(010) MgHg4SeTe4 surface (space group Imm2), 6.8 Å slab / DFT-r2SCAN / theoretical bandgap energy 0.8 eV
V4Mo4Cr (space group I4/mmm) / DFT-r2SCAN / theoretical bandgap energy 0.0 eV
MoFePtNi, thin film exposing the (100) face, t ≈ 7 Å, outermost Fe atoms replaced with Mn / DFT-r2SCAN (remark: doubtful) / density of electronic states g(E) within roughly 0.2 eV on either side of the Fermi level 0.811 states/eV per atom / spin polarisation in the vicinity of the Fermi level -4.73 % / largest local magnetic moment (spin contribution) 4.056 Bohr magnetons
MgZr3Ni8 (space group Cm), neutral magnesium-on-zirconium antisite (MgZr) (next to 1 Mg, 12 Ni and 3 Zr), simulation box of 36 atoms / DFT-r2SCAN / density of electronic states g(E) within roughly 0.4 eV on either side of the Fermi level 0.769 states/eV per atom
Ti2PS2 (space group R-3m), 2D sheet, thickness of 3 layers / r2SCAN+D3(BJ) / cleavage energy E_cl 0.5 J/m²
Hg4ZnSe2Te3 (space group Cm), neutral tellurium-site vacancy (VTe) (site 3 of 3), simulation box of 30 atoms / M08-HX / theoretical largest eigenvalue gap in the neighborhood of the Fermi level 2.445 eV / theoretical occupied-unoccupied gap 2.445 eV
Ti2CoNi2Si4 (space group P-3m1), neutral Ni vacancy, 36-atom cell, from the pure elements / DFT-r2SCAN / formation energy E_f 2.2 eV
Ca2PbI6 (space group P-31m), neutral H interstitial, 27-atom cell, from the pure elements / r2SCAN+D3(BJ) / formation energy E_f 2.1 eV
Sr3Mg4Y (space group P4/mmm) / DFT-r2SCAN / density of electronic states g(E) within roughly 0.4 eV on either side of the Fermi level 0.850 states/eV per atom
CaMg4Pd2 (space group P42/mnm) / DFT-HSE06 / theoretical bandgap energy 0.0 eV
Nb3Au (space group Pm-3n), La substituting for Nb, 16.7% La / r2SCAN+SOC / density of electronic states g(E) within roughly 0.4 eV on either side of the Fermi level 0.908 states/eV per atom
(001) MgPd2As surface (space group Cmcm), 7.2 Å slab / DFT-PBEsol / surface energy σ 1.5 J/m²